Simulation summary

At the HISS level, an O vacancy with 2 neighboring O replaced by 2 N, near the a-HfO2/a-In2O3 interface (0.0 Å into the amorphous HfO2 from interface 1) (remark: one site in one model; one charge is only metastable; the defect moves or rebonds away from this site; includes a wider rearrangement of the stack; the same calculation in HSE06 missed its lab check) shows a transition level above valence band of amorphous In2O3 (+3/+2) of 3.03 eV, a transition level above valence band of amorphous In2O3 (+2/+1) of 3.50 eV and a transition level above valence band of amorphous In2O3 (+2/0) of 3.10 eV.